r2SCAN+rVV10 run on orthorhombic AlLuO3 finished: STH binding energy = 0.44 eV, self-trapped hole (STH) level above E_v = 1.33 eV
r²SCAN run on BaI2·H2O (Pnma) finished: STH binding energy = 0.44 eV, self-trapped hole (STH) level above E_v = 1.63 eV
r²SCAN run on calcite-type AlBO3 finished: STH binding energy = 0.62 eV, self-trapped hole (STH) level above E_v = 1.91 eV
r²SCAN run on B3BiO6 (Pca2_1) finished: STH binding energy = 0.55 eV, self-trapped hole (STH) level above E_v = 2.04 eV
r²SCAN run on BaBe3O4 (P-62c) finished: STH binding energy = 0.50 eV, self-trapped hole (STH) level above E_v = 1.47 eV
r2SCAN+rVV10 run on BrCl2Rb3 (P4/mmm) finished: STH binding energy = 0.77 eV, self-trapped hole (STH) level above E_v = 2.43 eV
r²SCAN run on O7Sb2Sr2 weberite finished: STH binding energy = 0.48 eV, self-trapped hole (STH) level above E_v = 1.53 eV
r²SCAN run on F4KY (P4/mmm) finished: STH binding energy = 1.62 eV, self-trapped hole (STH) level above E_v = 4.74 eV, hole polaron hopping barrier = 0.14 eV
r²SCAN run on MoNaO6P (Fddd) finished: STH binding energy = 1.06 eV, self-trapped hole (STH) level above E_v = 2.59 eV
r2SCAN+rVV10 run on BCl4K (P2_1) finished: STH binding energy = 0.80 eV, self-trapped hole (STH) level above E_v = 2.32 eV
r²SCAN run on Na2SiTeO6 (P-1) finished: STH binding energy = 1.51 eV, self-trapped hole (STH) level above E_v = 3.23 eV
r2SCAN+rVV10 run on ReO3-type F3Sc finished: STH binding energy = 1.76 eV, self-trapped hole (STH) level above E_v = 4.17 eV, hole polaron hopping barrier = 0.18 eV
r2SCAN+rVV10 run on H2Mg3O4 (R-3m) finished: STH binding energy = 0.64 eV, self-trapped hole (STH) level above E_v = 2.06 eV
r2SCAN+rVV10 run on F6Li2Zr (P-31m) finished: STH binding energy = 2.03 eV, self-trapped hole (STH) level above E_v = 4.59 eV, hole polaron hopping barrier = 0.16 eV
r²SCAN run on NaBrO3 (P213) finished: STH binding energy = 0.72 eV, self-trapped hole (STH) level above E_v = 2.30 eV
r2SCAN+rVV10 run on BrCl2Cs3 (P4/mmm) finished: STH binding energy = 0.84 eV, self-trapped hole (STH) level above E_v = 2.33 eV